[PET-OMAD-S+D3(BJ) (machine-learned potential)] YBiS2Se [P2/m, #10]: Hill-averaged shear modulus GH = 19.89 GPa, Young's modulus E in the Hill approximation = 50.82 GPa, Γ-point frequency of the computational cell's topmost phonon branch = 276.7 cm-1, ΔH_mix relative to Bi2S2Se (R-3m) and Y2S2Se (R-3m) = 17.33 meV atom⁻¹, νH = 0.278
[SevenNet-l3i5 (machine-learned potential)] CdSn4Te5 [I4]: Hill-averaged shear modulus GH = 12.66 GPa, Young's modulus E in the Hill approximation = 33.91 GPa, stiffness matrix element C11 = 80.96 GPa, stiffness matrix element C12 = 27.24 GPa, stiffness matrix element C13 = 15.40 GPa, stiffness matrix element C33 = 50.85 GPa
[GAM] ordered InP0.25As0.25Sb0.5 [R3m, #160]: Hill-averaged shear modulus GH = 21.80 GPa, Young's modulus E in the Hill approximation = 54.48 GPa, stiffness matrix element C11 = 67.02 GPa, stiffness matrix element C12 = 22.31 GPa, stiffness matrix element C13 = 17.61 GPa, stiffness matrix element C33 = 77.17 GPa
[PET-OMat-S (machine-learned potential)] ordered Mg0.2Zn0.8S0.2Se0.8 [R3m, #160]: Hill-averaged shear modulus GH = 24.97 GPa, Young's modulus E in the Hill approximation = 65.01 GPa, stiffness matrix element C11 = 93.76 GPa, stiffness matrix element C12 = 37.07 GPa, stiffness matrix element C13 = 31.61 GPa, stiffness matrix element C33 = 104.5 GPa
[PET-OMat-S (machine-learned potential)] Li2GeN2 [I4/mmm, #139]: Hill-averaged shear modulus GH = 14.56 GPa, Young's modulus E in the Hill approximation = 39.35 GPa, stiffness matrix element C11 = 72.14 GPa, stiffness matrix element C12 = 8.70 GPa, stiffness matrix element C13 = 33.44 GPa, stiffness matrix element C33 = 139.7 GPa
[PET-OMAD-S (machine-learned potential)] CaNiBN [P4/nmm, #129]: Hill-averaged shear modulus GH = 81.87 GPa, Young's modulus E in the Hill approximation = 204.9 GPa, stiffness matrix element C11 = 241.3 GPa, stiffness matrix element C12 = 96.76 GPa, stiffness matrix element C13 = 76.01 GPa, stiffness matrix element C33 = 255.1 GPa
[MACE-MPA-0 (machine-learned potential)] BaLaZn2In2 [P-3m1]: Hill-averaged shear modulus GH = 21.98 GPa, Young's modulus E in the Hill approximation = 53.65 GPa, Γ-point frequency of the computational cell's topmost phonon branch = 149.8 cm-1, νH = 0.220, polycrystalline longitudinal sound velocity = 3.177 km/s, aggregate shear-wave velocity VS = 1.903 km/s
[PET-MAD-S 1.6 (machine-learned potential)] ordered Cd0.75Hg0.25S0.25Se0.75 [Pm, #6]: Hill-averaged shear modulus GH = 14.91 GPa, Young's modulus E in the Hill approximation = 40.67 GPa, Γ-point frequency of the computational cell's topmost phonon branch = 258.3 cm-1, ΔH_mix relative to Cd4SSe3 (Pm) and Hg4SSe3 (Pm) = 6.519 meV atom⁻¹, νH = 0.364, polycrystalline longitudinal sound velocity = 3.426 km/s
[MACE-MPA-0 (machine-learned potential)] VWRhAu [Pmmm, #47]: Hill-averaged shear modulus GH = 92.44 GPa, Young's modulus E in the Hill approximation = 245.3 GPa, νH = 0.327, polycrystalline longitudinal sound velocity = 4.959 km/s, aggregate shear-wave velocity VS = 2.516 km/s, Debye temperature derived from elastic moduli = 338.9 K
[DFT-PBEsol] K2TiTeO6 [Fm-3m]: Hill-averaged shear modulus GH = 117.3 GPa, Young's modulus E in the Hill approximation = 284.9 GPa, stiffness matrix element C11 = 337.9 GPa, stiffness matrix element C12 = 79.88 GPa, stiffness matrix element C44 = 110.2 GPa, νH = 0.214
[EAM (force field)] Fe5Al2 [R-3m, #166]: Hill-averaged shear modulus GH = 70.05 GPa, Young's modulus E in the Hill approximation = 180.6 GPa, stiffness matrix element C11 = 244.0 GPa, stiffness matrix element C12 = 98.16 GPa, stiffness matrix element C13 = 82.51 GPa, stiffness matrix element C33 = 267.7 GPa
[DFT-PBEsol] PbSi4C5 [P3m1]: Hill-averaged shear modulus GH = 137.1 GPa, Young's modulus E in the Hill approximation = 330.5 GPa, stiffness matrix element C11 = 395.4 GPa, stiffness matrix element C12 = 95.51 GPa, stiffness matrix element C13 = 58.24 GPa, stiffness matrix element C33 = 469.8 GPa
[MACE-MPA-0 (machine-learned potential)] LaTiPd2 [P4/mmm, #123]: Hill-averaged shear modulus GH = 30.94 GPa, Young's modulus E in the Hill approximation = 83.01 GPa, stiffness matrix element C11 = 117.5 GPa, stiffness matrix element C12 = 73.55 GPa, stiffness matrix element C13 = 69.41 GPa, stiffness matrix element C33 = 126.8 GPa
[SevenNet-l3i5 (machine-learned potential)] Ag2CuSnS4 [I-4, #82]: Hill-averaged shear modulus GH = 11.65 GPa, Young's modulus E in the Hill approximation = 32.71 GPa, stiffness matrix element C11 = 64.79 GPa, stiffness matrix element C12 = 54.94 GPa, stiffness matrix element C13 = 51.07 GPa, stiffness matrix element C33 = 63.62 GPa
[EAM (force field)] ordered Ta5Mo0.5W0.5 [P-1, #2]: Hill-averaged shear modulus GH = 75.35 GPa, Young's modulus E in the Hill approximation = 201.3 GPa, Γ-point frequency of the computational cell's topmost phonon branch = 192.1 cm-1, ΔH_mix relative to Ta5Mo (C2/m) and Ta5W (C2/m) = -0.164 meV atom⁻¹, νH = 0.336, polycrystalline longitudinal sound velocity = 4.301 km/s
[DFT-PBEsol] Ga7P3AsSb3 [R3m, #160]: Hill-averaged shear modulus GH = 36.85 GPa, Young's modulus E in the Hill approximation = 92.73 GPa, stiffness matrix element C11 = 116.0 GPa, stiffness matrix element C12 = 41.39 GPa, stiffness matrix element C13 = 31.68 GPa, stiffness matrix element C33 = 133.9 GPa
[SevenNet-l3i5 (machine-learned potential)] Mg3NbSbO8 [R3m, #160]: Hill-averaged shear modulus GH = 48.22 GPa, Young's modulus E in the Hill approximation = 125.4 GPa, Γ-point frequency of the computational cell's topmost phonon branch = 852.2 cm-1, ΔH_mix relative to Mg3Sb2O8 (R-3m) and Mg3Nb2O8 (R-3m) = 14.78 meV atom⁻¹, νH = 0.300, polycrystalline longitudinal sound velocity = 6.282 km/s
[PET-OMat-S (machine-learned potential)] ordered LaTa0.5Nb1.5Rh2 [C222, #21]: Hill-averaged shear modulus GH = 40.39 GPa, Young's modulus E in the Hill approximation = 108.7 GPa, νH = 0.346, polycrystalline longitudinal sound velocity = 4.385 km/s, aggregate shear-wave velocity VS = 2.130 km/s, Debye temperature derived from elastic moduli = 256.5 K
[DFT-r2SCAN] Ge [P42/mnm, #136]: Hill-averaged shear modulus GH = 38.18 GPa, Young's modulus E in the Hill approximation = 94.29 GPa, total energy with respect to the diamond structure = 113.0 meV atom⁻¹, νH = 0.235, calculated Vickers hardness (empirical relation) = 5.765 GPa [experiment: Ge (Fd-3m): Young's modulus = 131.1 GPa (298 K), Poisson's ratio = 0.278 (close to -s12/s11, cube-axis value), Knoop hardness = 750 kgf/mm² (25 g load, orientation-dependent); Ge (diamond cubic, Fd-3m): shear modulus = 52 GPa (300 K, square root of c44(c11-c12)/2 from single-crystal constants)]
[PET-OMat-S (machine-learned potential)] ordered ScZr0.75Ti0.25In [C2/m, #12]: Hill-averaged shear modulus GH = 39.53 GPa, Young's modulus E in the Hill approximation = 101.6 GPa, Γ-point frequency of the computational cell's topmost phonon branch = 227.7 cm-1, ΔH_mix relative to ScZrIn (P63/mmc) and ScTiIn (P63/mmc) = -1.530 meV atom⁻¹, νH = 0.285, polycrystalline longitudinal sound velocity = 4.695 km/s
[SevenNet-l3i5 (machine-learned potential)] PbLa2TiO6 [P21/c, #14]: Hill-averaged shear modulus GH = 45.07 GPa, Young's modulus E in the Hill approximation = 118.3 GPa, νH = 0.312, polycrystalline longitudinal sound velocity = 4.872 km/s, aggregate shear-wave velocity VS = 2.547 km/s, Debye temperature derived from elastic moduli = 343.8 K
[PET-OMat-S (machine-learned potential)] La2Cu2Sn [Immm, #71]: Hill-averaged shear modulus GH = 14.94 GPa, Young's modulus E in the Hill approximation = 41.25 GPa, νH = 0.381, polycrystalline longitudinal sound velocity = 3.263 km/s, aggregate shear-wave velocity VS = 1.432 km/s, Debye temperature derived from elastic moduli = 167.2 K
[PET-OMat-S (machine-learned potential)] Ba4AsI5 [C2/m, #12]: Hill-averaged shear modulus GH = 5.86 GPa, Young's modulus E in the Hill approximation = 14.81 GPa, νH = 0.263, polycrystalline longitudinal sound velocity = 2.111 km/s, aggregate shear-wave velocity VS = 1.198 km/s, Debye temperature derived from elastic moduli = 106.8 K
[DFT-PBEsol] ordered Mg0.5Cd0.5Se0.75S0.25 [P1, #1]: Hill-averaged shear modulus GH = 9.55 GPa, Young's modulus E in the Hill approximation = 25.33 GPa, Γ-point frequency of the computational cell's topmost phonon branch = 338.9 cm-1, ΔH_mix relative to MgCdSe2 (Pc) and MgCdS2 (Pc) = -7.394 meV atom⁻¹, νH = 0.327, polycrystalline longitudinal sound velocity = 2.851 km/s